Calculated properties

Task: estimate the HSE06 ΔSCF on r2SCAN+rVV10 geometries result for a C atom (in C4H10AlO; bonded to 3 H and C; one of 2 alike) of the adsorbed product of the step O-H* + AlMe2(OiPr) → O-AlMe(OiPr)* + CH4 on hydroxylated α-Al2O3(0001), with 15.3 bridging OH per nm² (coverage 0.73 per nm²) (remark: not checked against measurements; the product may have lower forms).
Answer: C 1s core-level shift (CLS) referenced to the C atom with 3 H and one C as neighbors in an isolated AlMe2(OiPr) molecule -1.46 eV

Q: What does r2SCAN on HSE06 geometries give for W on Al's site in wurtzite AlN (P63mc) (charge +1, spin 1, about C3v symmetry, nucleus: Al with 4 N at 1.86 to 1.92 Å, 2.96 Å from the atom with the most spin, mean of 3 alike) (remark: the isotropic part lacks core polarization)?
A: The isotropic component of the aluminum-27 hyperfine interaction is 18.8 MHz and the ²⁷Al anisotropic hyperfine constant b (A∥ = a + 2b) is 0.84 MHz.

Task: estimate the hybrid DFT (HSE06) result for Ag on Zn's site next to Na on Zn's site in wurtzite ZnO (P63mc) (charge 0, spin 1, about Cs symmetry, nucleus: Zn with 4 O at 1.95 to 2.01 Å, 3.25 Å from the atom with the most spin, mean of 2 alike).
Answer: quadrupole coupling constant of ⁶⁷Zn 12.0 MHz, asymmetry parameter η 0.36, Voronoi spin population of the atom 0.006 electrons, spin-up minus spin-down s occupation in the atom's PAW sphere -0.003 electrons, integrated p spin density inside the atomic PAW sphere -0.002 electrons and d-orbital spin population in the atom's PAW sphere 0.011 electrons

Task: estimate the DFT (r2SCAN) result for InP (F-43m) with 6.25% of the In atoms replaced by Y (1.2×10²¹ cm⁻³) (periodic impurity array (q = 0), undoped r2SCAN+rVV10 latt. params., w/o SOC) (remark: not checked against measurements).
Answer: host-band free-carrier count per dopant 0.00